formula  case  functional  remark  segregation energy from a substitutional site in bulk IrAl (negative if bound) (most stable site) [eV]
IrAl (CsCl prototype), Σ3 (111)[1$\bar{1}$0] symmetric tilt grain boundary, Cl on Al site  area per solute atom of 0.62 nm²  RPBE  not checked against measurements  -1.44